Simulation summary

## magnesium monoxide (MgO), platinum at the magnesium position, in its lowest form at each charge
DD-r²SCAN results
remark: not checked against measurements
relaxation volume in charge state 0: 7.5 Å3

## HfO2 (Pca21), vacancy of O next to interstitial H, in its lowest form at each charge
DD-r²SCAN results
remark: not checked against measurements
charge-state -1 relaxation volume, Fermi level pinned to the valence band edge: 1.2 Å3
Ω$_{rel}$ for q = -1 with E$_F$ at the conduction-band minimum: -0.6 Å3
rate of change of the formation energy with equibiaxial tensile strain in (001), charge -1, Fermi level at the top of the valence band: -12 meV/%
strain derivative of the defect formation energy under uniaxial tension along [100], charge state -1, Fermi level at the VBM: 20 meV/%

## orthorhombic dinickel silicide (Ni$_2$Si) (Pnma, #62), cobalt at the nickel position, the 4c Ni site whose nearest neighbor is Si at 2.32 Å
DFT-r2SCAN results
relaxation volume in a 192-site supercell: -0.6 Å3
d$_{min}$(defect–Si): 2.29 Å
Bader net charge of the cobalt atom forming the defect: -0.21 e

## rutile SnO2 (P42/mnm), vacancy of Sn next to interstitial H, in its lowest form at each charge
DFT-HSE06 results
remark: not checked against measurements
charge-state -2 relaxation volume, Fermi level pinned to the valence band edge: 7.3 Å3
Ω$_{rel}$ for q = -2 with E$_F$ at the conduction-band minimum: -10.3 Å3

## β-trisilicon tetranitride, carbon at an interstitial site, in its lowest form at each charge
DD-r²SCAN results
remark: not checked against measurements
charge-state -1 relaxation volume, Fermi level pinned to the valence band edge: 4.6 Å3
Ω$_{rel}$ for q = -1 with E$_F$ at the conduction-band minimum: 2.4 Å3

## wurtzite beryllium monoxide (P6$_3$mc, #186), oxygen–beryllium divacancy, in its lowest form at each charge
DFT-r2SCAN results
remark: not checked against measurements
charge-state -2 relaxation volume, Fermi level pinned to the valence band edge: 2.2 Å3
Ω$_{rel}$ for q = -2 with E$_F$ at the conduction-band minimum: -13.6 Å3
rate of change of the formation energy with equibiaxial tensile strain in (001), charge -2, Fermi level at the top of the valence band: -153 meV/%
strain derivative of the defect formation energy under uniaxial tension along [100], charge state -2, Fermi level at the VBM: -58 meV/%

## CaF2-type cobalt disilicide, cobalt monovacancy adjacent to indium at the cobalt position, in the lowest form on its migration path
DFT-PBEsol results
remark: not checked against measurements
relaxation volume ΔV$_{rel}$: 11.8 Å3

## monoclinic indium gallium zinc oxide (InGaZnO$_4$) (P2/m, #10), indium-on-zinc antisite defect, with its cations ordered, in its lowest form at each charge
DFT-r2SCAN results
remark: not checked against measurements
charge-state +1 relaxation volume, Fermi level pinned to the valence band edge: 9.2 Å3
Ω$_{rel}$ for q = +1 with E$_F$ at the conduction-band minimum: 12.3 Å3
rate of change of the formation energy with equibiaxial tensile strain in (001), charge +1, Fermi level at the top of the valence band: 5 meV/%
strain derivative of the defect formation energy under uniaxial tension along [100], charge state +1, Fermi level at the VBM: -12 meV/%

## zinc monoxide (ZnO), aluminum at the zinc position, in its lowest form at each charge
DFT-r2SCAN results
remark: not checked against measurements
charge-state +1 relaxation volume, Fermi level pinned to the valence band edge: -1.5 Å3
Ω$_{rel}$ for q = +1 with E$_F$ at the conduction-band minimum: 0.1 Å3
rate of change of the formation energy with equibiaxial tensile strain in (001), charge +1, Fermi level at the top of the valence band: 2 meV/%
strain derivative of the defect formation energy under uniaxial tension along [100], charge state +1, Fermi level at the VBM: 1 meV/%

## 4H-carborundum (P6$_3$mc, #186), nitrogen at the carbon position adjacent to fluorine at the carbon position, in its lowest form at each charge
DD-r²SCAN results
remark: not checked against measurements
charge-state -1 relaxation volume, Fermi level pinned to the valence band edge: 6.1 Å3
Ω$_{rel}$ for q = -1 with E$_F$ at the conduction-band minimum: 5.6 Å3
rate of change of the formation energy with equibiaxial tensile strain in (001), charge -1, Fermi level at the top of the valence band: -12 meV/%
lowest slope of formation energy vs. tensile strain among defect orientations, uniaxial stress along [100], charge -1, Fermi level at the valence band maximum: -26 meV/%
maximum strain derivative of the defect formation energy over orientations, uniaxial tension along [100], charge state -1, Fermi level at the VBM: 24 meV/%

## gallium mononitride (GaN), chlorine at an interstitial site, in the lowest form on its migration path
DFT-HSE06 results
remark: a rival form or path lies close; not checked against measurements
charge-state +1 relaxation volume, Fermi level pinned to the valence band edge: 18.7 Å3
Ω$_{rel}$ for q = +1 with E$_F$ at the conduction-band minimum: 24.8 Å3

## cubic aluminium (Al) (Fm$\bar{3}$m, #225), substitutional molybdenum atom
DFT-r2SCAN results
relaxation volume in a 216-site supercell: -2.8 Å3
d$_{min}$(defect–Al): 2.77 Å

## β-gallium sesquioxide (C2/m, #12), oxygen monovacancy adjacent to nitrogen at the oxygen position, in the lowest form on its migration path
DD-r²SCAN results
remark: a rival form or path lies close; not checked against measurements
charge-state -1 relaxation volume, Fermi level pinned to the valence band edge: 0.9 Å3
Ω$_{rel}$ for q = -1 with E$_F$ at the conduction-band minimum: -6.3 Å3

## Al8Mo3 (C2/m), Mo vacancy, site of multiplicity 2 and symmetry 2/m, cell with β = 101°
DFT-r2SCAN results
relaxation volume in a 99-site supercell: -1.6 Å3

## hexagonal La2O3 (P-3m1), N on O's site next to a vacancy of O, in the lowest form on its migration path
DFT-r2SCAN results
remark: a rival form or path lies close; not checked against measurements
charge-state -1 relaxation volume, Fermi level pinned to the valence band edge: 9.4 Å3
Ω$_{rel}$ for q = -1 with E$_F$ at the conduction-band minimum: 9.1 Å3

## titanium(III) nitride (TiN), nickel at the titanium position
DFT-r2SCAN results
remark: not checked against measurements
relaxation volume ΔV$_{rel}$: 0.8 Å3
biaxial strain coefficient of the formation energy, (001) plane, tensile strain positive: -24 meV/%
dE_f/dε (uniaxial stress ∥ [100], tensile ε > 0): -10 meV/%

## cubic ruthenium monoaluminide (RuAl) (Pm$\bar{3}$m, #221), boron hopping between interstitial positions, at the highest saddle for diffusion in three dimensions, B next to 4 Ru and 1 Al
DFT-r2SCAN results
remark: rough, from a coarse k-mesh
relaxation volume ΔV$_{rel}$: 11.2 Å3

## WC-type tantalum(III) nitride, silver at the tantalum position
RPBE results
remark: not checked against measurements
relaxation volume ΔV$_{rel}$: 3.0 Å3
biaxial strain coefficient of the formation energy, (001) plane, tensile strain positive: -185 meV/%
dE_f/dε (uniaxial stress ∥ [100], tensile ε > 0): -66 meV/%

## gallium monophosphide (GaP), gallium monovacancy, in its lowest form at each charge
DFT-HSE06 results
remark: not checked against measurements
charge-state -1 relaxation volume, Fermi level pinned to the valence band edge: -8.2 Å3
Ω$_{rel}$ for q = -1 with E$_F$ at the conduction-band minimum: -5.0 Å3
minimum dE_f/dε over defect orientations for biaxial tensile strain in the (001) plane, q = -1, E$_F$ at the VBM: 20 meV/%
max. slope of formation energy vs. (001) biaxial tensile strain across orientational variants of the defect, q = -1, E$_F$ = VBM: 67 meV/%
lowest slope of formation energy vs. tensile strain among defect orientations, uniaxial stress along [110], charge -1, Fermi level at the valence band maximum: -16 meV/%
maximum strain derivative of the defect formation energy over orientations, uniaxial tension along [110], charge state -1, Fermi level at the VBM: 35 meV/%

## orthorhombic Al$_3$Ni$_5$ (Cmmm, #65), nickel monovacancy, the 2a Ni site, with the a axis shorter than b
DFT-r2SCAN results
relaxation volume in a 192-site supercell: -2.5 Å3
shortest vacancy–Al distance: 2.42 Å

## elemental silicon (Si), fluorine at an interstitial site adjacent to carbon at an interstitial site, in its lowest form at each charge
DFT-r2SCAN results
charge-state -1 relaxation volume, Fermi level pinned to the valence band edge: 14.1 Å3
Ω$_{rel}$ for q = -1 with E$_F$ at the conduction-band minimum: 16.9 Å3
minimum dE_f/dε over defect orientations for biaxial tensile strain in the (001) plane, q = -1, E$_F$ at the VBM: -195 meV/%
max. slope of formation energy vs. (001) biaxial tensile strain across orientational variants of the defect, q = -1, E$_F$ = VBM: 68 meV/%
lowest slope of formation energy vs. tensile strain among defect orientations, uniaxial stress along [110], charge -1, Fermi level at the valence band maximum: -119 meV/%
maximum strain derivative of the defect formation energy over orientations, uniaxial tension along [110], charge state -1, Fermi level at the VBM: 69 meV/%

## iridium (Ir), cobalt-vacancy complex, in the lowest form on its migration path
RPBE results
remark: the same calculation in PBEsol missed its lab check
relaxation volume ΔV$_{rel}$: -7.9 Å3

## germanium (Ge), substitutional zirconium atom, in its lowest form at each charge
DFT-HSE06 results
relaxation volume in charge state 0: 5.5 Å3
dE_f/dε for biaxial strain in the (001) plane, tension positive, q = 0: -32 meV/%
lowest slope of formation energy vs. tensile strain among defect orientations, uniaxial stress along [110], charge 0: -67 meV/%
dE_f/dε for uniaxial stress ∥ [110] (ε > 0 in tension, q = 0, max. over orientations): 35 meV/%

## tetragonal moly disilicide (MoSi$_2$) (I4/mmm, #139), cobalt at the silicon position
DFT-r2SCAN results
relaxation volume in a 225-site supercell: 1.3 Å3
d$_{min}$(defect–Si): 2.50 Å
displacement of the Co defect atom from its site center: 0.15 Å
Bader net charge of the cobalt atom forming the defect: 0.07 e
local magnetic moment of the Co defect atom, positive when parallel to the cell's total moment: 1.91 μB

## NiSi2 (Fm-3m), Ge on Si's site
DFT-r2SCAN results
remark: the real crystal may never be dilute in its defects
relaxation volume in a 192-site supercell: 3.6 Å3
d$_{min}$(defect–Ni): 2.39 Å
Bader net charge of the germanium atom forming the defect: 0.16 e

## aluminium nitride (AlN), oxygen at the nitrogen position adjacent to hafnium at the aluminum position, in its lowest form at each charge
DD-r²SCAN results
remark: not checked against measurements
charge-state -1 relaxation volume, Fermi level pinned to the valence band edge: 12.9 Å3
Ω$_{rel}$ for q = -1 with E$_F$ at the conduction-band minimum: 5.9 Å3
rate of change of the formation energy with equibiaxial tensile strain in (001), charge -1, Fermi level at the top of the valence band: -362 meV/%
lowest slope of formation energy vs. tensile strain among defect orientations, uniaxial stress along [100], charge -1, Fermi level at the valence band maximum: -141 meV/%
maximum strain derivative of the defect formation energy over orientations, uniaxial tension along [100], charge state -1, Fermi level at the VBM: -123 meV/%

## cubic tantalum(IV) carbide (TaC) (Fm$\bar{3}$m, #225), boron at an interstitial site, most stable site, B next to 3 C and 1 Ta
DFT-r2SCAN results
remark: rough, from a coarse k-mesh
relaxation volume ΔV$_{rel}$: 7.3 Å3

## bixbyite diindium trioxide (Ia$\bar{3}$, #206), iridium at the indium position, in its lowest form at each charge
DD-r²SCAN results
remark: not checked against measurements
relaxation volume in charge state 0: -5.2 Å3
dE_f/dε for biaxial strain in the (001) plane, tension positive, q = 0: 60 meV/%
lowest slope of formation energy vs. tensile strain among defect orientations, uniaxial stress along [110], charge 0: 10 meV/%
dE_f/dε for uniaxial stress ∥ [110] (ε > 0 in tension, q = 0, max. over orientations): 32 meV/%

## zircon-type hafnium(IV) silicate, copper at the hafnium position, in its lowest form at each charge
DFT-HSE06 results
remark: not checked against measurements
charge-state -1 relaxation volume, Fermi level pinned to the valence band edge: -1.6 Å3
Ω$_{rel}$ for q = -1 with E$_F$ at the conduction-band minimum: -5.6 Å3

## cubic Y2O3 (Ia-3), vacancy of O next to a vacancy of Y, in its lowest form at each charge
DD-r²SCAN results
remark: a doubtful electronic state; not checked against measurements
charge-state -3 relaxation volume, Fermi level pinned to the valence band edge: 13.7 Å3
Ω$_{rel}$ for q = -3 with E$_F$ at the conduction-band minimum: -0.4 Å3
minimum dE_f/dε over defect orientations for biaxial tensile strain in the (001) plane, q = -3, E$_F$ at the VBM: -135 meV/%
max. slope of formation energy vs. (001) biaxial tensile strain across orientational variants of the defect, q = -3, E$_F$ = VBM: -130 meV/%
lowest slope of formation energy vs. tensile strain among defect orientations, uniaxial stress along [110], charge -3, Fermi level at the valence band maximum: -112 meV/%
maximum strain derivative of the defect formation energy over orientations, uniaxial tension along [110], charge state -3, Fermi level at the VBM: 1 meV/%

## monoclinic hafnium zirconate (HfZrO$_4$) (Pc, #7), hydrogen at an interstitial site adjacent to an oxygen monovacancy, an ordered alloy, in its lowest form at each charge
DFT-r2SCAN results
remark: not checked against measurements
charge-state -3 relaxation volume, Fermi level pinned to the valence band edge: 4.4 Å3
Ω$_{rel}$ for q = -3 with E$_F$ at the conduction-band minimum: -1.8 Å3
rate of change of the formation energy with equibiaxial tensile strain in (001), charge -3, Fermi level at the top of the valence band: 35 meV/%
strain derivative of the defect formation energy under uniaxial tension along [100], charge state -3, Fermi level at the VBM: 92 meV/%

## zinc-blende GeSi, silicon monovacancy adjacent to phosphorus at the germanium position, an ordered alloy, in its lowest form at each charge
DD-r²SCAN results
remark: not checked against measurements
relaxation volume in charge state 0: -16.7 Å3
biaxial strain coefficient of the defect formation energy ((001) plane, tensile positive), lowest value over all orientations, charge state 0: 77 meV/%
biaxial strain coefficient of the defect formation energy ((001) plane, tensile positive), highest value over all orientations, charge state 0: 198 meV/%
lowest slope of formation energy vs. tensile strain among defect orientations, uniaxial stress along [110], charge 0: -3 meV/%
dE_f/dε for uniaxial stress ∥ [110] (ε > 0 in tension, q = 0, max. over orientations): 194 meV/%